Computed values

With r2SCAN+rVV10, we obtain for Pd2ZrSn in Fm-3m a heat of formation of -0.8 eV/atom.

Calculations on Nb2CAs MAX phase with r2SCAN+rVV10 yield a C33 of 379 GPa, a C44 of 176 GPa and a C66 of 117 GPa.